Computed values

crystal & space group & system & theory & remark & surface formation energy [J/m2] \\
\hline
magnesium titanium nitride MgTi$_5$N$_6$ & C2/m & (131) surface & r²SCAN & - & 1.45 \\
magnesium zinc tin arsenide MgZn$_7$Sn$_8$As$_{16}$ & I-4 & (101) surface & r²SCAN & may be polar & 0.76 \\
strontium lanthanum scandium oxide SrLaScO$_4$ & Cmc2$_1$ & (001) surface & r²SCAN & may be polar & 2.54 \\
Ba17CdCr12S36 & P1 & (-111) surface & r²SCAN & may be polar & 0.67 \\
copper zinc gallium telluride CuZn$_2$GaTe$_4$ & I-42m & (102) surface & r²SCAN & - & 0.36 \\
(010) CdAsP surface & I2$_1$2$_1$2$_1$ & - & r²SCAN & - & 0.60 \\
CsK3 & P63/mmc & (0001) surface & r2SCAN+rVV10 & - & 0.12 \\
HoHg$_3$ intermetallic & P6$_3$/mmc & (0001) surface & r²SCAN & - & 0.74 \\
(001) InAsS$_4$ surface & I-4 & - & r2SCAN+rVV10 & - & 0.41 \\
(001) K$_2$Zn$_3$SiP$_4$ surface & Ibam & - & r²SCAN & - & 0.30 \\
Ag2HgSiS4 & I-42m & (101) surface & r²SCAN & - & 0.32 \\
CeB$_{12}$ (cerium dodecaboride) & Fm-3m & (211) surface & r²SCAN & - & 2.84 \\
(001) Sr$_{16}$CrSi$_7$O$_{32}$ surface & P1 & - & r²SCAN & - & 0.96 \\
lutetium molybdenum oxide Lu$_2$Mo$_4$O$_{15}$ & P2$_1$/c & (100) surface & r²SCAN & may be polar & 0.83 \\
(211) A15 Mo$_3$Sn surface & - & - & GGA-PBEsol & - & 2.47 \\
Ga2SbP & I-42d & (110) surface & r²SCAN & - & 0.68 \\